Computed values

Calculations on Pr-doped monoclinic Hf<sub>0.5</sub>Zr<sub>0.5</sub>O<sub>2</sub> (P21/c) with Pr on 12.5% of cation sites and charge-compensating vacancies on 3.12% of O sites (zero pressure, one Hf<sub>14</sub>Zr<sub>14</sub>Pr<sub>4</sub>O<sub>62</sub> SQS) with DFT-HSE06 (remark: not checked against measurements) yield an orientationally averaged ε<sub>∞</sub> of 4.30.

With rev-vdW-DF2, we obtain for the reaction Al(N(CH3)2)(acac)* → Al(N(CH3)2)* + acac* on Al/Cu-terminated η2-CuAl(001) (axes b < c < a) (acac: acetylacetonate) (remark: this method puts whole depositions too far uphill) a ΔE of reaction with adsorbates at infinite separation of 0.80 eV.

Calculations on arsenic on the nitrogen site adjacent to a nitrogen interstitial (As<sub>N</sub>–N<sub>i</sub>) in GaN (μ<sub>tot</sub>(q = +1) = 0 μB, μ<sub>tot</sub>(q = 0) = 1 μB, q = +1 in a metastable atomic configuration) with DFT-HSE06 (remark: the pair isn't bound at some charges; such barriers missed their lab check, and real ones can be far lower) yield a classical barrier for electron capture at charge state +1 (configuration-coordinate diagram) of 0.73 eV, an activation barrier for capture of an electron at charge +1, Marcus model of 0.82 eV, a classical hole capture barrier at charge 0 from the configuration coordinate diagram of 0.68 eV and a non-radiative hole-capture barrier by Marcus theory, starting from charge state 0 of 0.55 eV.

Calculations on B on Al's site next to Hf on Al's site in wurtzite AlN in P63mc (charge 0, spin 1/2, about C1 symmetry, nucleus: Al with 4 N at 1.89 to 1.90 Å, 5.33 Å from the atom with the most spin) with DFT-HSE06 (remark: the isotropic part lacks core polarization) yield a ²⁷Al isotropic hyperfine coupling constant of 38.2 MHz and a ²⁷Al dipolar hyperfine coupling b (A<sub>∥</sub> = a<sub>iso</sub> + 2b) of 1.69 MHz.

With TASK, we obtain for O interstitial close to the SiO<sub>2</sub>/Si(001) interface, 1.5% biaxially strained in tension (5.1 Å past interface 2 into the amorphous SiO<sub>2</sub>, for q = 0 bound to 1 O + 1 Si, for q = -2 bound to 2 Si) (remark: one site in one model; the defect moves or rebonds away from this site; not converged with the cell's size; its depth differs with its charge; the same calculation in HSE06 missed its lab check) a (-1/-2) charge transition level above the Si VBM of 0.04 eV.

With r2SCAN with HSE06 band edges, we obtain for ruthenium on the yttrium site (Ru<sub>Y</sub>) in cubic O<sub>3</sub>Y<sub>2</sub> in Ia-3, no. 206 (8a site, 6-fold coordinated by O, average neighbour distance 2.28 Å, at the chemical potentials giving the lowest formation energy, μ_Ru = 0 eV and μ_Y = -6.74 eV referenced to the elements) (remark: not checked against measurements) a formation energy E<sub>f</sub> of the defect with charge +2 for a Fermi level at the top of the valence band of -3.54 eV, a formation energy E<sub>f</sub> of the defect with charge +1 for a Fermi level at the top of the valence band of -1.41 eV, a formation energy E<sub>f</sub> of the defect with charge 0 for a Fermi level at the top of the valence band of 1.65 eV, a formation energy E<sub>f</sub> of the defect with charge -1 for a Fermi level at the top of the valence band of 5.53 eV, a formation energy E<sub>f</sub> of the defect with charge -2 for a Fermi level at the top of the valence band of 10.75 eV and a formation energy E<sub>f</sub> of the defect with charge -3 for a Fermi level at the top of the valence band of 15.83 eV.

Calculations on an O atom (bonded to 1 H at 0.97 Å, 1 Si at 1.67 Å and 1 Ga at 2.05 Å; bonded to the added H; 1.0 Å into the amorphous SiO2 from the interface) at an N vacancy with added 2 H (charge +3; 0.3 Å into the amorphous SiO2 from the interface) in a stack of SiO<sub>2</sub>-on-GaN heterostructure with (1-100) substrate orientation with PBEsol ΔSCF on HSE06 geometries (remark: atoms' shifts narrowly missed their lab check; one small model of the interface; atoms move off their sites; the passivant doesn't stay bonded at the defect; a lower structure may be missing) yield an O 1s binding energy shift with respect to the same atom without the defect of 4.25 eV, an initial-state O 1s binding energy shift relative to the same atom in the defect-free structure of 3.76 eV and a contribution of final-state screening to the oxygen 1s XPS shift compared with the same atom without the defect of 0.49 eV.

With DFT-r2SCAN, we obtain for ZnS in F-43m (in tension along [100], other stresses relaxed) a length of the most stretched Zn–S bond at 0% tensile strain of 2.335 Å, a length of the most stretched Zn–S bond at 1% tensile strain of 2.337 Å, a length of the most stretched Zn–S bond at 2.5% tensile strain of 2.340 Å, a length of the most stretched Zn–S bond at 5% tensile strain of 2.348 Å, a length of the most stretched Zn–S bond at 7.5% tensile strain of 2.356 Å and a length of the most stretched Zn–S bond at 10% tensile strain of 2.366 Å.

With r2SCAN with HSE06 band edges, we obtain for interstitial nitrogen (N<sub>i</sub>) in O<sub>4</sub>SiZr in I4<sub>1</sub>/amd, no. 141 (at the chemical-potential limit giving the lowest formation energy, Δμ(N) = -1.03 eV (elemental reference)) (remark: a lower state may be missing; an unsure finite-size correction; not checked against measurements) a formation energy E<sub>f</sub> of the defect with charge +5 for a Fermi level at the top of the valence band of -0.67 eV and a formation energy E<sub>f</sub> of the defect with charge +4 for a Fermi level at the top of the valence band of -0.38 eV.

With RPBE on r2SCAN geometries, we obtain for amorphous Ti<sub>47</sub>N<sub>33</sub>O<sub>20</sub> with one Ti atom replaced by Re (averaged over the different sites) (remark: not checked against measurements; a learned potential made the glass; sites were chosen for an easy hop of the host's atom) an E<sub>b</sub>(solute–V_Ti), neighbouring pair, positive for attraction of -0.03 eV.

Calculations on the encounter complex of Nb(CH<sub>3</sub>)<sub>3</sub>Cl<sub>2</sub> and SiF<sub>2</sub> preceding the gas-phase insertion that yields Nb(SiF<sub>2</sub>CH<sub>3</sub>)(CH<sub>3</sub>)<sub>2</sub>Cl<sub>2</sub> (2S+1 = 1) with r2SCAN-D4//ωB97X-D3(BJ) (remark: not checked against measurements) yield a H<sub>rel</sub> (298 K, separated reactants as zero) of -21.6 kJ/mol.

Calculations on the aqueous cleavage of the Zr-O bond of Zr(OH)3-OZr(OH)3 (a cluster model of ZrO2) by H3PO4 (6 further explicit waters, etchant at 1 mol/L, a path on which the metal first binds the new group) with ωB97M-V/SMD//B3LYP-D4 (remark: this method missed its lab check; the metal has fewer neighbors than in many solids, so may react far more easily than its film; the metal may hold too few waters; ωB97M-V's barriers on metals are below measured ones; forms with a further bridge, which can be much lower, were left out) yield a gas-phase electronic component of the free-energy barrier at 25 °C of 147.1 kJ/mol, a continuum solvation component of the Gibbs free energy barrier at 25 °C of -75.1 kJ/mol, a zero-point component ΔE<sub>ZPE</sub> of the Gibbs activation energy at 25 °C of -7.5 kJ/mol, a ΔH<sub>therm</sub> contribution to ΔG‡(25 °C) of 1.2 kJ/mol and a −TΔS‡ at 25 °C of -4.0 kJ/mol.

Calculations on tantalum on the silicon site (Ta<sub>Si</sub>) in zinc blende GeSi in F-43m, no. 216 with r2SCAN with HSE06 band edges (remark: such peaks were too low in GaN) yield a luminescence peak if a centre of charge -1 captures a hole radiatively of 0.59 eV.

With DFT-r2SCAN, we obtain for polar orthorhombic (Pca21) Hf0.5Zr0.5O2 with Ge on 6.25% of the cation sites and Ce on 6.25% of the cation sites (stress-free, one quasi-random Hf14Zr14Ge2Ce2O64 cell, single domain, axis 1 the long one and 3 along the polarization as counted from fluorite) (remark: not checked against measurements; uncertain, as one strain is very soft) a piezoelectric tensor component d<sub>33</sub> of -2.7 pm/V, a piezoelectric tensor component d<sub>31</sub> of -6.9 pm/V, a piezoelectric tensor component d<sub>32</sub> of -2.3 pm/V, a piezoelectric tensor component d<sub>15</sub> of -9.2 pm/V and a piezoelectric tensor component d<sub>24</sub> of 16.0 pm/V.

With r2SCAN ΔSCF on r2SCAN+rVV10 geometries, we obtain for a surface Zr atom (bonded to 7 O, and to O of the adsorbate; 1.7 Å below the adsorbate-free surface's top heavy atom) beside intact adsorbed Si(OEt)4 on hydroxylated monoclinic ZrO2(-111), with 4.5 bridging OH per nm² (coverage 0.75 per nm²) (remark: its lab check passed, but had no case like this; a bond of the surface opens; less sure for a transition metal in a compound) a XPS chemical shift of Zr 3d5/2 from the substrate component of 0.30 eV, a Zr 3d5/2 core-level shift excluding final-state screening, relative to the same line of the substrate of 0.26 eV and a final-state component of the Zr 3d5/2 CLS (referenced to the substrate line) of 0.04 eV.

With DFT-HSE06, we obtain for Pd on Ga's site in beta-Ga2O3 in C2/m (charge -1, spin 1, on the Ga site with 6 O at a mean 2.00 Å, about Cs symmetry, nucleus: Ga with 6 O at 1.95 to 2.10 Å, 3.1 Å from the atom with the most spin, mean of 2 alike) (remark: the isotropic part lacks core polarization) a ⁶⁹Ga principal hyperfine coupling constant (smallest in magnitude) of -8.87 MHz, a ⁶⁹Ga principal hyperfine coupling constant (second largest in magnitude) of -9.81 MHz and a gallium-69 hyperfine parameter along the principal axis of strongest coupling of -10.0 MHz.

Calculations on the etch step (*CH2)SiF3 + HF(g) + NH3(g) → *CH3 + NH3(g) + SiF4(g) (HF breaking the last Si-C back bond, with NH3 as the proton's relay) on α-cristobalite SiO<sub>2</sub>(101) surface with 4.9 single silanols/nm² (cell area 1.63 nm²) with HSE06-D3(BJ)//r2SCAN+rVV10 with a ωB97M-V cluster correction (remark: r2SCAN+rVV10 missed its lab check on barriers; a barrierless path may exist; a higher saddle may lie on the way; a proton is already shared or passed in the adsorbed state; the saddle covers only a later part of the step) yield an activation energy E<sub>a</sub> with respect to the adsorbed reactant state of 1.57 eV.

Calculations on diffusion of interstitial fluorine in AlCTa<sub>2</sub> in P6<sub>3</sub>/mmc, no. 194 (at the energy maximum along the 3D migration pathway, 3 Ta and 3 C around F, host C pushed off regular sites) with DFT-r2SCAN yield a F Bader charge of -0.83 e and a fluorine atomic volume V from Bader partitioning of 7.8 Å³.

With r2SCAN+rVV10, we obtain for the band of the C-H stretch of CH3 bonded to N (the highest in wavenumber of 4 such; one mode per cell) at the reacting site after the step Hf(NMe2)4 → Hf(NMe2)3* + NMe2* on Ru(0001) + 1/4 ML O (hcp hollows, 2×2) (1.0 nm² surface cell) (remark: the product may have lower forms) a mean length of the bonds involved in the stretch of 1.092 Å and a Cartesian IFC between the bonded atoms in the bond direction of 29.9 eV/Å².

Calculations on the reaction H2* → 2 H* on Al/Co-terminated CoAl(110) precovered with 14.3 Al per nm² (supercell area of 0.91 nm²) with RPBE//rev-vdW-DF2 (remark: the clean surface's value is doubtful; it binds differently on the clean surface) yield a transition-state energy relative to that on the clean surface, both referenced to the gas phase of 0.55 eV.

With DFT-PBEsol, we obtain for diffusion of interstitial ruthenium in rhombohedral perovskite AlLaO<sub>3</sub> (path: the lowest for long-range travel, charge +1) (remark: rough, as the host's stress is far from linear; a rival form or path lies close; the supercell may bias an open shell's anisotropy; an unconfirmed saddle; depends on the cell's size; not checked against measurements) a lowest eigenvalue of the saddle-point elastic dipole tensor relative to the orientation-averaged ground state (positive for lattice expansion) of -8.6 eV, an intermediate principal value of the saddle-point elastic dipole tensor relative to the orientation-averaged ground state (positive = expansive) of 7.8 eV and a highest principal value of the activation elastic dipole tensor (saddle point minus orientation-averaged ground state, positive for expansion) of 16.4 eV.

Calculations on an O atom (bonded to 2 In, 1 Ga and 1 Zn; to 1 In and 3 Zn without the defect; 2.76 Å from the defect) at an O vacancy with one H 3.5 Å away (charge -1; as H on metal; the missing O was bonded to 1 In and 3 Zn; the metals nearest to the vacant site are In at 1.6 Å, In at 1.8 Å, Zn at 2.0 Å, Zn at 3.6 Å and In at 3.9 Å) in amorphous InGaZnO4 (cooled at 270 K/ps) with DFT-r2SCAN (remark: such values missed their lab check; a learned potential made the glass; metals trap two of the electrons, and in HSE06 such forms are almost never as stable as charge +1; includes a lasting rearrangement of the glass) yield a nuclear quadrupole coupling constant C_Q of ¹⁷O of 3.11 MHz and an asymmetry η<sub>Q</sub> of the quadrupole coupling tensor of 0.29.

Calculations on near-interface Cu_In plus H in an a-HfO<sub>2</sub>/a-In<sub>2</sub>O<sub>3</sub> stack (3.2 Å from interface 1 on the amorphous In<sub>2</sub>O<sub>3</sub> side) with HISS (remark: one site in one model; a metastable level in HSE06; its depth differs with its charge; not checked against measurements) yield a +1/0 CTL referenced to the VBM of amorphous In<sub>2</sub>O<sub>3</sub> of 1.46 eV.

Calculations on Ta(N(CH3)2)5(NH3) adsorbed on N-terminated ε-TaN(10-11) with RPBE//rev-vdW-DF2 (remark: the same calculation in rev-vdW-DF2 missed its lab check; some starts fell apart, so it may be short-lived) yield a formation energy (reference phases: Ta(s), CH<sub>4</sub>(g), NH<sub>3</sub>(g), H<sub>2</sub>(g)) of 11.93 eV.